Relaxed structures from a DFT study of the reaction N-H* + BEt3 → N-BEt2* + C2H6 (first ligand exchange) on β-Si3N4(0001) with 6.0 NH2 and 6.0 NH per nm²

They can include metastable forms, forms that only their symmetry keeps from distorting, and reference structures, such as a clean host or a free molecule. Many lattices were held, and may come from another functional. Learned potentials proposed many of the starting structures, and made any amorphous part.

A slab (1 B, 6 C, 60 H, 69 N and 45 Si atoms), relaxed in r2SCAN+rVV10 with the first 60 atoms held:
181
Lattice="13.1581 0 0 -6.5791 11.3953 0 0 0 27.5" pbc="T T F"
H 10.907 0.976 6
H 6.859 1.361 6
H 1.971 1.461 6
H 4.328 4.775 6
H 0.28 5.159 6
H 8.55 5.26 6
H -2.251 8.573 6
H 6.859 8.958 6
H 1.971 9.058 6
H 4.546 1.866 6.36
H -0.657 2.727 6.36
H 9.268 3.005 6.359
H -2.033 5.664 6.36
H 5.922 6.525 6.36
H 2.69 6.803 6.359
H 4.546 9.463 6.36
H -0.657 10.323 6.36
H -3.89 10.602 6.359
N 8.772 0 7.197
Si 10.487 0.212 7.197
Si 7.731 1.378 7.197
Si 1.52 2.207 7.197
N -0.203 2.392 7.197
N 4.609 2.426 7.197
N 8.752 2.779 7.197
N 2.193 3.798 7.197
Si 3.908 4.011 7.197
Si 1.152 5.177 7.197
Si 8.099 6.006 7.197
N -1.97 6.225 7.197
N 6.376 6.19 7.197
N 2.173 6.577 7.197
N -4.386 7.597 7.197
Si -2.672 7.809 7.197
Si 7.731 8.975 7.197
Si 1.52 9.804 7.197
N -0.203 9.989 7.197
N 4.609 10.023 7.197
N -4.406 10.375 7.197
N 4.386 0 8.649
N 10.985 1.02 8.649
N 1.97 1.372 8.649
N 6.782 1.406 8.649
Si 5.059 1.591 8.649
Si -1.152 2.42 8.649
Si 9.251 3.586 8.649
N -2.193 3.798 8.649
N 4.406 4.818 8.649
N 0.203 5.205 8.649
N 8.549 5.171 8.649
Si -1.52 5.39 8.649
Si 5.427 6.218 8.649
Si 2.672 7.384 8.649
N 4.386 7.597 8.649
N -2.173 8.617 8.649
N 1.97 8.969 8.649
N 6.782 9.003 8.649
Si 5.059 9.188 8.649
Si -1.152 10.017 8.649
Si -3.908 11.183 8.649
N 8.771 0.003 10.128
Si 10.494 0.199 10.101
Si 7.737 1.389 10.104
Si 1.503 2.21 10.1
N -0.222 2.393 10.095
N 4.621 2.414 10.094
N 8.754 2.794 10.101
N 2.193 3.798 10.128
Si 3.913 3.999 10.099
Si 1.158 5.188 10.101
Si 8.085 6.005 10.102
N -1.964 6.211 10.095
N 6.362 6.19 10.092
N 2.179 6.589 10.09
N -4.386 7.596 10.129
Si -2.667 7.798 10.103
Si 7.738 8.986 10.101
Si 1.512 9.806 10.099
N -0.216 9.996 10.1
N 4.618 10.01 10.092
N -4.397 10.388 10.094
N 4.416 4.801 11.548
Si 2.669 7.399 11.549
N 1.973 8.98 11.544
N 10.988 0.999 11.555
N 1.951 1.379 11.55
N 6.795 1.414 11.571
Si 5.071 1.59 11.555
Si -1.168 2.406 11.557
Si 9.235 3.602 11.568
N 0.21 5.211 11.552
N 8.529 5.177 11.56
Si -1.508 5.38 11.555
Si 5.419 6.207 11.553
N 4.388 7.593 11.641
N -2.177 8.605 11.558
N 6.796 9.02 11.553
Si 5.075 9.18 11.552
Si -1.164 10.006 11.556
Si -3.915 11.203 11.552
N 4.384 0.003 11.652
N 10.955 3.794 11.655
N -0.16 2.417 12.933
N 4.546 2.456 12.938
N 6.426 6.225 12.932
N -2.009 6.252 12.938
N 2.173 6.514 12.923
N -0.145 9.991 12.93
N 4.569 10.04 12.935
N -4.409 10.326 12.932
Si 10.49 0.216 13.021
Si 7.752 1.342 13.021
Si 1.53 2.209 13.015
N 8.738 2.729 12.967
Si 3.89 4.041 13.012
Si 1.139 5.156 13.015
Si 8.118 6.018 13.021
Si -2.684 7.816 13.016
Si 7.718 8.966 13.019
Si 1.551 9.784 13.023
N 2.191 3.796 13.174
N -4.386 7.611 13.171
N 2.2 11.38 13.17
H 4.058 1.829 13.584
H 9.518 2.673 13.625
H -0.501 3.088 13.624
H -2.441 5.622 13.618
H 2.937 6.458 13.599
H 6.08 6.899 13.616
H 4.148 9.408 13.618
H -3.689 10.364 13.65
H -0.687 9.993 13.788
H 6.041 0.596 14.315
H 6.056 2.189 14.306
N 10.931 1.117 14.413
N 2.095 1.367 14.408
N 4.327 4.975 14.393
N 0.146 5.076 14.422
N 8.7 5.209 14.42
N 2.115 8.937 14.402
N 6.728 8.893 14.427
N 6.674 1.385 14.469
H 5.309 5.175 14.533
H 1.851 7.968 14.511
N -2.192 8.663 14.459
H 1.733 0.442 14.589
H 11.905 1.333 14.565
H 8.405 4.26 14.6
H -0.546 5.797 14.57
H 6.049 9.626 14.581
H -1.269 8.442 14.815
H -2.855 8.576 15.219
H 10.451 0.884 15.273
H 2.17 1.911 15.257
H 3.893 4.685 15.259
H 0.624 4.83 15.278
H 8.696 5.75 15.274
H 7.191 8.622 15.283
H 2.079 9.45 15.273
H 9.409 2.804 15.697
H 4.265 2.703 15.759
H 8.717 0.021 15.991
H 4.839 0.26 16.124
H 0.647 10.494 16.092
B 6.861 1.295 16.192
H 6.998 3.546 16.234
C 1.168 11.373 16.509
C 5.328 1.06 16.712
C 7.478 2.69 16.739
C 8.996 2.865 16.707
C 4.406 2.276 16.757
H 9.322 3.826 17.123
H 3.411 2.038 17.156
H 9.494 2.082 17.289
H 4.824 3.067 17.387
H 5.391 0.651 17.73
H 7.155 2.789 17.787
C 1.414 11.114 17.998
H 2.055 10.243 18.174
H 8.471 0.576 18.481
H 0.476 10.935 18.531

A slab (1 B, 4 C, 54 H, 69 N and 45 Si atoms), relaxed in r2SCAN+rVV10 with the first 60 atoms held:
173
Lattice="13.1581 0 0 -6.5791 11.3953 0 0 0 27.5" pbc="T T F"
H 10.907 0.976 6
H 6.859 1.361 6
H 1.971 1.461 6
H 4.328 4.775 6
H 0.28 5.159 6
H 8.55 5.26 6
H -2.251 8.573 6
H 6.859 8.958 6
H 1.971 9.058 6
H 4.546 1.866 6.36
H -0.657 2.727 6.36
H 9.269 3.005 6.359
H -2.033 5.664 6.36
H 5.922 6.525 6.36
H 2.689 6.803 6.359
H 4.546 9.463 6.36
H -0.657 10.323 6.36
H -3.89 10.602 6.359
N 8.772 0 7.197
Si 10.487 0.212 7.197
Si 7.731 1.379 7.197
Si 1.52 2.207 7.197
N -0.203 2.392 7.197
N 4.609 2.426 7.197
N 8.752 2.779 7.197
N 2.193 3.798 7.197
Si 3.908 4.011 7.197
Si 1.152 5.177 7.197
Si 8.099 6.006 7.197
N -1.97 6.225 7.197
N 6.376 6.191 7.197
N 2.173 6.577 7.197
N -4.386 7.597 7.197
Si -2.672 7.809 7.197
Si 7.731 8.975 7.197
Si 1.52 9.804 7.197
N -0.203 9.989 7.197
N 4.609 10.023 7.197
N -4.406 10.375 7.197
N 4.386 0 8.649
N 10.985 1.02 8.649
N 1.97 1.372 8.649
N 6.783 1.406 8.649
Si 5.059 1.591 8.649
Si -1.152 2.42 8.649
Si 9.251 3.586 8.649
N -2.193 3.799 8.649
N 4.406 4.818 8.649
N 0.203 5.205 8.649
N 8.549 5.171 8.649
Si -1.52 5.389 8.649
Si 5.427 6.218 8.649
Si 2.672 7.384 8.649
N 4.386 7.597 8.649
N -2.173 8.617 8.649
N 1.97 8.969 8.649
N 6.782 9.003 8.649
Si 5.059 9.188 8.649
Si -1.152 10.017 8.649
Si -3.908 11.183 8.649
Si 10.492 0.2 10.102
Si 7.739 1.39 10.102
Si 1.505 2.208 10.101
N -0.22 2.391 10.094
N 4.616 2.413 10.092
N 8.762 2.791 10.093
N 2.193 3.799 10.131
Si 3.914 3.998 10.1
Si 1.159 5.189 10.101
Si 8.087 6.007 10.101
N -1.961 6.212 10.094
N 6.361 6.19 10.093
N 2.181 6.591 10.092
N -4.386 7.597 10.132
Si -2.664 7.797 10.102
Si 7.739 8.987 10.101
Si 1.505 9.801 10.107
N -0.219 9.988 10.095
N 4.616 10.009 10.095
N -4.4 10.389 10.093
N 2.192 11.392 10.135
N 4.382 0.002 11.638
N 10.992 0.999 11.558
N 1.947 1.374 11.555
N 6.794 1.426 11.553
Si 5.075 1.586 11.551
Si -1.164 2.407 11.556
Si 9.248 3.601 11.555
N -2.192 3.798 11.645
N 4.415 4.797 11.554
N 0.216 5.223 11.555
N 8.532 5.174 11.555
Si -1.505 5.385 11.555
Si 5.419 6.203 11.554
Si 2.671 7.399 11.55
N 4.389 7.596 11.647
N -2.166 8.599 11.556
N 1.941 8.968 11.572
N 6.796 9.019 11.556
Si 5.077 9.183 11.554
Si -1.168 10.009 11.553
Si -3.914 11.199 11.553
N -0.158 2.424 12.937
N 4.556 2.445 12.932
N 8.758 2.726 12.935
N -2.019 6.25 12.936
N 6.425 6.22 12.936
N 2.21 6.493 12.929
N -0.17 10.042 12.937
N 4.551 10.047 12.933
N -4.4 10.322 12.936
Si 10.472 0.229 13.023
Si 7.718 1.372 13.02
Si 1.535 2.204 13.019
Si 3.898 4.016 13.013
Si 1.146 5.151 13.015
Si 8.12 6.007 13.019
Si -2.679 7.824 13.02
Si 7.728 8.961 13.017
Si 1.519 9.825 13.031
N 8.767 0.007 13.18
N 2.194 3.792 13.18
N -4.385 7.597 13.182
H 4.133 1.811 13.612
H 9.514 2.679 13.62
H -0.496 3.105 13.619
H -2.434 5.617 13.621
H 3.006 6.369 13.562
H 6.088 6.906 13.614
H 4.207 9.411 13.648
H -3.641 10.275 13.617
H -0.514 10.723 13.616
H 1.908 7.893 14.158
N 10.928 1.124 14.425
N 6.705 1.316 14.413
N 2.099 1.371 14.423
N 4.336 4.93 14.411
N 0.145 5.099 14.42
N 8.678 5.175 14.425
N -2.232 8.724 14.425
N 1.943 8.882 14.424
N 6.724 8.896 14.422
H 11.908 1.346 14.533
H 6.027 2.057 14.523
H 5.314 5.147 14.549
H -0.516 5.854 14.545
H 1.795 0.416 14.554
H 8.37 4.22 14.558
H -1.248 8.923 14.552
H 6.087 9.665 14.582
H 10.517 0.804 15.292
H 7.164 1.091 15.285
H 2.038 1.903 15.282
H 3.889 4.647 15.274
H 0.645 4.907 15.278
H 8.614 5.707 15.283
H -2.653 8.395 15.285
H 7.206 8.639 15.274
H 4.507 7.562 15.684
B 2.171 9.084 15.801
H 2.147 11.316 15.791
H 2.153 6.899 16.267
H -0.152 10.481 16.435
C 2.036 10.494 16.506
C 4.112 7.701 16.695
C 2.578 7.825 16.678
H 4.58 8.602 17.109
C 0.651 10.584 17.173
H 4.451 6.852 17.3
H 2.805 10.624 17.279
H 7.081 0.145 17.686
H 2.217 7.912 17.711
H 0.516 9.793 17.916

A slab (1 B, 4 C, 54 H, 69 N and 45 Si atoms), relaxed in r2SCAN+rVV10 with the first 60 atoms held:
173
Lattice="13.1581 0 0 -6.5791 11.3953 0 0 0 27.5" pbc="T T F"
H 10.907 0.976 6
H 6.859 1.361 6
H 1.971 1.461 6
H 4.328 4.775 6
H 0.28 5.159 6
H 8.55 5.26 6
H -2.251 8.573 6
H 6.859 8.958 6
H 1.971 9.058 6
H 4.546 1.866 6.36
H -0.657 2.727 6.36
H 9.269 3.005 6.359
H -2.033 5.664 6.36
H 5.922 6.525 6.36
H 2.689 6.803 6.359
H 4.546 9.463 6.36
H -0.657 10.323 6.36
H -3.89 10.602 6.359
N 8.772 0 7.197
Si 10.487 0.212 7.197
Si 7.731 1.379 7.197
Si 1.52 2.207 7.197
N -0.203 2.392 7.197
N 4.609 2.426 7.197
N 8.752 2.779 7.197
N 2.193 3.798 7.197
Si 3.908 4.011 7.197
Si 1.152 5.177 7.197
Si 8.099 6.006 7.197
N -1.97 6.225 7.197
N 6.376 6.191 7.197
N 2.173 6.577 7.197
N -4.386 7.597 7.197
Si -2.672 7.809 7.197
Si 7.731 8.975 7.197
Si 1.52 9.804 7.197
N -0.203 9.989 7.197
N 4.609 10.023 7.197
N -4.406 10.375 7.197
N 4.386 0 8.649
N 10.985 1.02 8.649
N 1.97 1.372 8.649
N 6.783 1.406 8.649
Si 5.059 1.591 8.649
Si -1.152 2.42 8.649
Si 9.251 3.586 8.649
N -2.193 3.799 8.649
N 4.406 4.818 8.649
N 0.203 5.205 8.649
N 8.549 5.171 8.649
Si -1.52 5.389 8.649
Si 5.427 6.218 8.649
Si 2.672 7.384 8.649
N 4.386 7.597 8.649
N -2.173 8.617 8.649
N 1.97 8.969 8.649
N 6.782 9.003 8.649
Si 5.059 9.188 8.649
Si -1.152 10.017 8.649
Si -3.908 11.183 8.649
Si 10.492 0.2 10.102
Si 7.739 1.389 10.101
Si 1.505 2.208 10.101
N -0.219 2.392 10.094
N 4.615 2.413 10.092
N 8.761 2.791 10.093
N 2.192 3.799 10.131
Si 3.914 3.998 10.1
Si 1.159 5.189 10.101
Si 8.086 6.007 10.101
N -1.962 6.212 10.094
N 6.361 6.19 10.093
N 2.181 6.592 10.093
N -4.386 7.597 10.131
Si -2.664 7.797 10.102
Si 7.738 8.987 10.101
Si 1.505 9.801 10.107
N -0.219 9.987 10.094
N 4.616 10.009 10.095
N -4.4 10.389 10.093
N 2.193 11.392 10.133
N 4.382 0.001 11.638
N 10.992 1 11.556
N 1.948 1.374 11.554
N 6.794 1.425 11.552
Si 5.075 1.585 11.551
Si -1.164 2.407 11.555
Si 9.246 3.602 11.555
N -2.193 3.798 11.645
N 4.415 4.797 11.554
N 0.215 5.222 11.555
N 8.532 5.175 11.555
Si -1.506 5.385 11.555
Si 5.419 6.203 11.555
Si 2.671 7.399 11.552
N 4.389 7.596 11.649
N -2.167 8.599 11.556
N 1.942 8.969 11.572
N 6.796 9.018 11.556
Si 5.077 9.184 11.555
Si -1.167 10.008 11.553
Si -3.914 11.199 11.553
N -0.157 2.425 12.936
N 4.557 2.444 12.932
N 8.753 2.728 12.936
N 6.424 6.22 12.937
N -2.018 6.25 12.936
N 2.206 6.496 12.931
N -0.168 10.038 12.936
N 4.554 10.05 12.934
N -4.402 10.323 12.936
Si 10.472 0.232 13.021
Si 7.716 1.371 13.02
Si 1.536 2.204 13.018
Si 3.898 4.015 13.012
Si 1.145 5.151 13.015
Si 8.119 6.007 13.019
Si -2.68 7.824 13.02
Si 7.727 8.961 13.018
Si 1.521 9.826 13.031
N 8.768 0.008 13.175
N 2.194 3.792 13.178
N -4.385 7.597 13.181
H 4.137 1.81 13.613
H 9.509 2.68 13.62
H -0.494 3.107 13.617
H -2.434 5.617 13.621
H 3 6.377 13.567
H 6.088 6.904 13.615
H 4.21 9.414 13.65
H -3.643 10.276 13.618
H -0.515 10.714 13.618
H 1.879 7.901 14.178
N 10.926 1.133 14.418
N 6.706 1.307 14.415
N 2.099 1.373 14.424
N 4.336 4.925 14.411
N 0.145 5.096 14.42
N 8.678 5.175 14.425
N -2.236 8.725 14.425
N 1.943 8.891 14.432
N 6.724 8.895 14.424
H 11.905 1.358 14.529
H 6.034 2.052 14.539
H -0.518 5.851 14.546
H 1.791 0.42 14.56
H 8.368 4.222 14.56
H 5.313 5.143 14.553
H -1.254 8.928 14.559
H 6.088 9.665 14.586
H 10.509 0.832 15.289
H 7.164 1.062 15.282
H 2.045 1.909 15.28
H 3.881 4.653 15.272
H 0.643 4.899 15.278
H 8.618 5.709 15.282
H -2.666 8.403 15.282
H 7.205 8.633 15.274
H 4.459 7.447 15.612
H 2.167 11.318 15.706
B 2.216 9.103 15.801
H 2.081 6.935 16.279
C 2.171 10.537 16.473
C 4.107 7.585 16.639
C 2.587 7.827 16.675
H 1.179 10.595 16.954
H 4.657 8.431 17.061
H 4.243 10.828 17.099
H 4.395 6.693 17.206
C 3.236 10.832 17.532
H 2.265 7.934 17.719
H 9.669 0.414 18.003
H 3.231 10.082 18.327

A slab (1 B, 4 C, 54 H, 69 N and 45 Si atoms), relaxed in r2SCAN+rVV10 with the first 60 atoms held:
173
Lattice="13.1581 0 0 -6.5791 11.3953 0 0 0 27.5" pbc="T T F"
H 10.907 0.976 6
H 6.859 1.361 6
H 1.971 1.461 6
H 4.328 4.775 6
H 0.28 5.159 6
H 8.55 5.26 6
H -2.251 8.573 6
H 6.859 8.958 6
H 1.971 9.058 6
H 4.546 1.866 6.36
H -0.657 2.727 6.36
H 9.269 3.005 6.359
H -2.033 5.664 6.36
H 5.922 6.525 6.36
H 2.689 6.803 6.359
H 4.546 9.463 6.36
H -0.657 10.323 6.36
H -3.89 10.602 6.359
N 8.772 0 7.197
Si 10.487 0.212 7.197
Si 7.731 1.379 7.197
Si 1.52 2.207 7.197
N -0.203 2.392 7.197
N 4.609 2.426 7.197
N 8.752 2.779 7.197
N 2.193 3.798 7.197
Si 3.908 4.011 7.197
Si 1.152 5.177 7.197
Si 8.099 6.006 7.197
N -1.97 6.225 7.197
N 6.376 6.191 7.197
N 2.173 6.577 7.197
N -4.386 7.597 7.197
Si -2.672 7.809 7.197
Si 7.731 8.975 7.197
Si 1.52 9.804 7.197
N -0.203 9.989 7.197
N 4.609 10.023 7.197
N -4.406 10.375 7.197
N 4.386 0 8.649
N 10.985 1.02 8.649
N 1.97 1.372 8.649
N 6.783 1.406 8.649
Si 5.059 1.591 8.649
Si -1.152 2.42 8.649
Si 9.251 3.586 8.649
N -2.193 3.799 8.649
N 4.406 4.818 8.649
N 0.203 5.205 8.649
N 8.549 5.171 8.649
Si -1.52 5.389 8.649
Si 5.427 6.218 8.649
Si 2.672 7.384 8.649
N 4.386 7.597 8.649
N -2.173 8.617 8.649
N 1.97 8.969 8.649
N 6.782 9.003 8.649
Si 5.059 9.188 8.649
Si -1.152 10.017 8.649
Si -3.908 11.183 8.649
Si 10.493 0.2 10.102
Si 7.739 1.389 10.102
Si 1.505 2.208 10.101
N -0.219 2.391 10.093
N 4.617 2.413 10.093
N 8.761 2.791 10.094
N 2.193 3.799 10.131
Si 3.915 3.998 10.101
Si 1.159 5.189 10.101
Si 8.086 6.007 10.102
N -1.962 6.212 10.094
N 6.361 6.191 10.093
N 2.18 6.591 10.092
N -4.386 7.597 10.133
Si -2.664 7.797 10.102
Si 7.738 8.987 10.101
Si 1.505 9.802 10.106
N -0.219 9.988 10.093
N 4.616 10.009 10.096
N -4.4 10.389 10.093
N 2.193 11.393 10.135
N 4.383 0.003 11.639
N 10.994 0.999 11.556
N 1.95 1.374 11.554
N 6.796 1.423 11.555
Si 5.077 1.587 11.554
Si -1.163 2.408 11.555
Si 9.246 3.601 11.556
N -2.193 3.797 11.646
N 4.416 4.798 11.555
N 0.215 5.22 11.554
N 8.531 5.174 11.555
Si -1.506 5.385 11.555
Si 5.419 6.204 11.555
Si 2.67 7.398 11.551
N 4.388 7.596 11.647
N -2.166 8.6 11.556
N 1.944 8.969 11.57
N 6.795 9.018 11.556
Si 5.075 9.183 11.555
Si -1.167 10.01 11.552
Si -3.913 11.199 11.553
N -0.153 2.428 12.933
N 4.565 2.448 12.937
N 8.754 2.725 12.937
N -2.021 6.25 12.936
N 6.424 6.221 12.937
N 2.202 6.494 12.926
N -0.166 10.043 12.931
N 4.552 10.047 12.936
N -4.401 10.321 12.935
Si 10.475 0.232 13.022
Si 7.72 1.368 13.023
Si 1.539 2.204 13.018
Si 3.902 4.019 13.016
Si 1.147 5.147 13.012
Si 8.118 6.007 13.019
Si -2.68 7.826 13.019
Si 7.727 8.961 13.017
Si 1.523 9.825 13.028
N 8.773 0.005 13.184
N 2.198 3.791 13.179
N -4.385 7.597 13.182
H 4.143 1.814 13.618
H 9.514 2.676 13.619
H -0.487 3.113 13.614
H -2.448 5.617 13.615
H 2.985 6.399 13.579
H 6.082 6.899 13.62
H -3.641 10.273 13.615
H -0.51 10.72 13.614
H 4.212 9.41 13.652
H 1.75 7.886 14.159
N 10.933 1.145 14.409
N 6.718 1.297 14.424
N 2.1 1.371 14.423
N 4.337 4.932 14.418
N 0.142 5.092 14.414
N 8.682 5.174 14.423
N -2.236 8.73 14.422
N 1.899 8.865 14.425
N 6.722 8.903 14.426
H 11.913 1.376 14.505
H -0.544 5.829 14.512
H -1.256 8.948 14.547
H 1.795 0.415 14.551
H 6.047 2.04 14.563
H 8.378 4.219 14.557
H 5.317 5.141 14.555
H 6.098 9.686 14.571
H 10.536 0.835 15.285
H 7.187 1.045 15.284
H 2.03 1.902 15.281
H 3.896 4.628 15.276
H 0.639 4.942 15.282
H 8.631 5.706 15.281
H -2.653 8.405 15.284
H 7.222 8.677 15.277
B 2.08 9.028 15.814
H 2.267 11.242 15.777
H 2.279 6.838 16.17
H -0.168 7.433 16.27
H 4.538 10.251 16.469
C 2.355 10.427 16.502
C 1.948 7.729 16.721
C 0.482 7.537 17.145
C 3.735 10.476 17.18
H 1.588 10.607 17.27
H 10.526 0.063 17.615
H 2.57 7.785 17.624
H 0.116 8.395 17.719
H 0.344 6.647 17.767
H 3.808 9.742 17.987

A slab (1 B, 4 C, 54 H, 69 N and 45 Si atoms), relaxed in r2SCAN+rVV10 with the first 60 atoms held:
173
Lattice="13.1581 0 0 -6.5791 11.3953 0 0 0 27.5" pbc="T T F"
H 10.907 0.976 6
H 6.859 1.361 6
H 1.971 1.461 6
H 4.328 4.775 6
H 0.28 5.159 6
H 8.55 5.26 6
H -2.251 8.573 6
H 6.859 8.958 6
H 1.971 9.058 6
H 4.546 1.866 6.36
H -0.657 2.727 6.36
H 9.268 3.005 6.359
H -2.033 5.664 6.36
H 5.922 6.525 6.36
H 2.69 6.803 6.359
H 4.546 9.463 6.36
H -0.657 10.323 6.36
H -3.89 10.602 6.359
N 8.772 0 7.197
Si 10.487 0.212 7.197
Si 7.731 1.378 7.197
Si 1.52 2.207 7.197
N -0.203 2.392 7.197
N 4.609 2.426 7.197
N 8.752 2.779 7.197
N 2.193 3.798 7.197
Si 3.908 4.011 7.197
Si 1.152 5.177 7.197
Si 8.099 6.006 7.197
N -1.97 6.225 7.197
N 6.376 6.19 7.197
N 2.173 6.577 7.197
N -4.386 7.597 7.197
Si -2.672 7.809 7.197
Si 7.731 8.975 7.197
Si 1.52 9.804 7.197
N -0.203 9.989 7.197
N 4.609 10.023 7.197
N -4.406 10.375 7.197
N 4.386 0 8.649
N 10.985 1.02 8.649
N 1.97 1.372 8.649
N 6.782 1.406 8.649
Si 5.059 1.591 8.649
Si -1.152 2.42 8.649
Si 9.251 3.586 8.649
N -2.193 3.798 8.649
N 4.406 4.818 8.649
N 0.203 5.205 8.649
N 8.549 5.171 8.649
Si -1.52 5.39 8.649
Si 5.427 6.218 8.649
Si 2.672 7.384 8.649
N 4.386 7.597 8.649
N -2.173 8.617 8.649
N 1.97 8.969 8.649
N 6.782 9.003 8.649
Si 5.059 9.188 8.649
Si -1.152 10.017 8.649
Si -3.908 11.183 8.649
Si 10.492 0.2 10.102
Si 7.738 1.389 10.101
Si 1.505 2.208 10.102
N -0.22 2.392 10.094
N 4.615 2.412 10.092
N 8.761 2.791 10.094
N 2.192 3.799 10.132
Si 3.914 3.997 10.1
Si 1.159 5.189 10.101
Si 8.086 6.007 10.102
N -1.962 6.212 10.094
N 6.361 6.19 10.094
N 2.181 6.592 10.093
N -4.386 7.597 10.132
Si -2.665 7.798 10.102
Si 7.738 8.987 10.102
Si 1.505 9.801 10.107
N -0.219 9.987 10.095
N 4.616 10.009 10.096
N -4.4 10.389 10.093
N 2.192 11.392 10.133
N 4.382 0.001 11.64
N 10.992 1 11.556
N 1.948 1.374 11.555
N 6.794 1.424 11.553
Si 5.075 1.585 11.552
Si -1.164 2.408 11.555
Si 9.246 3.602 11.555
N -2.193 3.798 11.645
N 4.415 4.797 11.554
N 0.215 5.223 11.555
N 8.531 5.175 11.555
Si -1.506 5.386 11.556
Si 5.419 6.203 11.555
Si 2.671 7.399 11.552
N 4.389 7.596 11.649
N -2.167 8.599 11.557
N 1.942 8.969 11.573
N 6.796 9.018 11.556
Si 5.076 9.183 11.555
Si -1.167 10.008 11.554
Si -3.914 11.199 11.554
N -0.157 2.426 12.935
N 4.557 2.445 12.933
N 8.753 2.728 12.936
N 6.424 6.219 12.937
N -2.018 6.25 12.936
N 2.206 6.496 12.931
N -0.168 10.038 12.937
N 4.553 10.049 12.934
N -4.403 10.322 12.937
Si 10.473 0.232 13.021
Si 7.717 1.371 13.02
Si 1.535 2.205 13.019
Si 3.898 4.015 13.013
Si 1.145 5.152 13.015
Si 8.119 6.007 13.019
Si -2.679 7.824 13.021
Si 7.727 8.961 13.018
Si 1.521 9.825 13.032
N 8.769 0.008 13.176
N 2.194 3.793 13.179
N -4.385 7.597 13.182
H 4.138 1.811 13.614
H 9.51 2.681 13.621
H -0.495 3.108 13.616
H -2.433 5.617 13.621
H 3 6.377 13.567
H 6.087 6.903 13.615
H 4.21 9.414 13.649
H -3.643 10.275 13.618
H -0.515 10.715 13.619
H 1.877 7.9 14.18
N 10.93 1.131 14.418
N 6.708 1.308 14.416
N 2.096 1.373 14.424
N 4.337 4.925 14.412
N 0.145 5.098 14.42
N 8.679 5.175 14.425
N -2.235 8.725 14.426
N 1.943 8.89 14.433
N 6.722 8.894 14.424
H 11.91 1.356 14.525
H 6.036 2.053 14.542
H -0.516 5.853 14.548
H 1.789 0.418 14.557
H 8.369 4.223 14.564
H 5.315 5.139 14.555
H -1.253 8.927 14.561
H 6.088 9.665 14.587
H 10.517 0.831 15.291
H 7.167 1.061 15.283
H 2.035 1.906 15.282
H 3.884 4.65 15.272
H 0.642 4.897 15.278
H 8.629 5.711 15.282
H -2.667 8.404 15.283
H 7.203 8.632 15.274
H 4.455 7.429 15.663
H 2.18 11.318 15.698
B 2.207 9.103 15.803
H 2.065 6.936 16.283
C 2.155 10.541 16.468
C 4.084 7.585 16.68
C 2.564 7.83 16.685
H 1.147 10.608 16.914
H 4.628 8.437 17.099
H 4.205 10.84 17.16
H 4.359 6.703 17.269
C 3.186 10.838 17.56
H 2.221 7.94 17.722
H 9.598 0.417 18.03
H 3.159 10.085 18.353
